At the PBEsol+SOC level, gadolinium orthogallate [R$\bar{3}$c] (keeping the GdAlO$_{3}$ lattice) shows a net magnetization of 1.39 μ_B/atom.
At the DFT-PBEsol level, Mn$_{3}$Ga [Fm$\bar{3}$m] (remark: not the ground state) shows a net magnetization of 0.73 μ_B/atom. As measured, Mn3Ga (cubic D0_3, Fm-3m) has a saturation moment per atom of 0.133 μB (film, 300 K, on V-buffered MgO, possible atomic disorder).
According to BEEF-vdW, VNb [Fd$\bar{3}$m] (keeping the TaNb lattice) (remark: doubtful) has a net magnetization of 0.35 μ_B/atom.
At the DFT-HSE06 level, rhombohedral bismuth ferrite ((10$\bar{1}$0) in-plane biaxial strain of +2%) shows a net magnetization of 0.00 μ_B/atom. Experimentally, BiFeO3 (perovskite) has a saturation moment per atom of 0.01 μB (in a saturating field, 5 K, weak ferromagnetism of canted antiferromagnet, epitaxial film, SQUID magnetometry).
According to DFT-r2SCAN, SrIrFeB$_{2}$ [I$\bar{4}$m2] has a net magnetization of 0.22 μ_B/atom.
At the optB88-vdW level, CrC4 [P4/mnc] shows a net magnetization of 0.47 μ_B/atom.
At the DFT (LDA) level, V3Mo3Au2 [R32] shows a net magnetization of 0.17 μ_B/atom.
At the PBEsol+SOC level, RuAlCl$_{6}$ [R$\bar{3}$m] (+2% axial strain in the [0001] direction) (remark: not the ground state) shows a net magnetization of 0.00 μ_B/atom.
At the DFT (LDA) level, Sr$_{2}$CoO$_{3}$ [Immm] shows a net magnetization of 0.25 μ_B/atom.
According to DFT-PBEsol, Fe$_{8}$Sb$_{3}$As [I4mm] has a net magnetization of 1.45 μ_B/atom.
At the r2SCAN+D3(BJ) level, Cu$_{2}$MoBr$_{6}$ [R$\bar{3}$] (+2.4% equibiaxial strain in (0001), other strain components zero) shows a net magnetization of 0.22 μ_B/atom.
At the DFT-HSE06 level, FeLa$_{2}$TiO$_{6}$ [P2$_{1}$/c] shows a net magnetization of 0.40 μ_B/atom.